DFT results

Crystal	Symmetry	Case	Method	Remark	Result
PtCu4	I4/mmm	(101) surface, 10.8 Å film	PBEsol	-	calculated band gap 0.0 eV
C14 TaCo2	P6_3/mmc	Sn-on-Co substitution (Sn_Co) (site 2 of 2), 1 of 24 replaced	HISS	-	density of states within about 0.4 eV of the Fermi level 0.361 states/eV per atom; spin polarisation near the Fermi level 28.80 %; net spin moment of the cell 49.8 μB; largest spin moment on one atom 2.213 μB
Ba2SrAg3O6	C2/m	-	MACE-MPA-0 (machine-learned potential)	-	energy of formation -1.6 eV per atom
(100)-oriented orthorhombic RaAg2SnSe4 surface	I222	d_slab = 10.5 Å	BEEF-vdW	doubtful: the cells may differ in a second way, such as a distortion that only some of them made, so their differences needn't come from the stated change	electron affinity 4.6 eV
triclinic MgCdZn4Te6	P1	neutral Zn vacancy (V_Zn) (site 4 of 4), supercell size: 36 atoms	r2SCAN	-	mean outward shift of the defect site's first shell of neighbours -0.125 Å; largest shift of a host atom 0.189 Å
orthorhombic Pd5Al3	Pbam	Cd-on-Pd substitution (Cd_Pd) (next to 6 Al and 7 Pd), x_Cd = 10%	optB86b-vdW	-	density of states within about 0.4 eV of the Fermi level 0.354 states/eV per atom
hexagonal ScHfPd4Ga2	P-6m2	W-on-Hf substitution (W_Hf), 1 of 4 replaced	PBEsol	-	substitution energy 3.1 eV
rhombohedral ThCdNAs	R-3m	neutral antisite Cd on the Th sublattice (Cd_Th), supercell size: 32 atoms	r2SCAN	-	mean outward shift of the defect site's first shell of neighbours 0.198 Å; largest shift of a host atom 0.209 Å
tetragonal CaMgAu2	P4/mmm	-	PET-OMAD-S (machine-learned potential)	-	bulk modulus 66 GPa
(101)-oriented tetragonal Rb4SSe surface	P4/mmm	d_slab = 13.5 Å	HSE06	-	electron affinity 0.9 eV
LaTiSnO6	I-4	-	SCAN	-	calculated band gap 0.0 eV
InBiS	C2/m	sheet, 1 layer	MS-PBEl	-	ionization potential 4.7 eV